Calculated properties

r²SCAN+U+rVV10 gives SrCa2MnCl8 (space group #10) an atomic volume of 27.0 Å^3/atom.
r²SCAN predicts that Sc4Ru2GaSn (space group R-3m) has an absolute value of the nuclear quadrupole coupling constant of gallium of 0.491 MHz, a highest pure quadrupole resonance frequency of gallium of 0.246 MHz, an electric field gradient (EFG) V_zz at tin nuclei of 0.57 ×10²¹ V/m² and a Sn quadrupolar asymmetry parameter η_Q of 0.00.
r²SCAN+rVV10 gives Cu2GeF8 (space group C2/m) a net magnetization of 0.00 μ_B/atom.
r²SCAN+rVV10 predicts that Ba6Te5S (space group #12) has a first-order pressure coefficient of the electronic gap of -60.9 meV/GPa, a calculated band gap volume deformation potential of 2.06 eV, a calculated change in the smallest direct energy gap per unit volumetric strain of 1.97 eV and a bulk modulus of 33.9 GPa.